{"compound": "rhombohedral InNaCl₂", "space_group": "R-3m", "method": "r2SCAN+rVV10", "net moment [μB/atom]": 0.00}
{"compound": "Be2VN3", "space_group": "Cc", "method": "r²SCAN", "net moment [μB/atom]": 0.00}
{"compound": "tetragonal OsV₂", "space_group": "I4/mmm", "method": "r²SCAN", "net moment [μB/atom]": 0.00}
{"compound": "TiNb2B4", "space_group": "Immm", "method": "r²SCAN", "net moment [μB/atom]": 0.00}
{"compound": "LuY3C4Cl4", "space_group": "Cm", "method": "r2SCAN+rVV10", "net moment [μB/atom]": 0.00}
{"compound": "Ta2O5", "space_group": "C2/m", "method": "HSE06+D3", "net moment [μB/atom]": 0.00}
{"compound": "monoclinic InLi₅B₃", "space_group": "C2/m", "method": "r²SCAN", "net moment [μB/atom]": 0.00}
{"compound": "monoclinic SrP₅", "space_group": "P2₁/m", "method": "r²SCAN", "net moment [μB/atom]": 0.00}
{"compound": "Na2TlBi", "space_group": "Pmmn", "method": "r²SCAN", "net moment [μB/atom]": 0.00}
{"compound": "Cu2CoRhO4", "space_group": "C2/m", "method": "PBEsol", "net moment [μB/atom]": 0.00}
{"compound": "Sb4TeSe2", "space_group": "R3m", "method": "r2SCAN+D4", "net moment [μB/atom]": 0.00}
{"compound": "rhombohedral SrAs", "space_group": "R-3m", "method": "r2SCAN+rVV10", "remark": "the magnetic order is undecided", "net moment [μB/atom]": 0.04}